Calculated properties

Calculations on a C interstitial (C_i) in monoclinic hafnia (net magnetization 0 μB (q = +4), 1 μB (q = +3), metastable geometry for q = +4) with HSE06 + one-dimensional multiphonon theory (remark: one charge is never the lowest (negative U); the host also self-traps holes; the repulsion is overstated; such values missed their lab check badly, and real capture can be far faster) yield a hole trapping cross-section at 300 K, direct multiphonon mechanism, trap charge +3 before capture of 1.1e-21 cm², a hole trapping cross-section at 150 K, direct multiphonon mechanism, trap charge +3 before capture of 7.4e-24 cm², a hole trapping cross-section at 450 K, direct multiphonon mechanism, trap charge +3 before capture of 1.1e-20 cm², a hole trapping coefficient at 300 K via direct multiphonon emission, trap charge state +3 prior to capture of 7e-15 cm³/s and an activation energy of the hole capture cross section near 300 K for charge state +3 of 0.16 eV.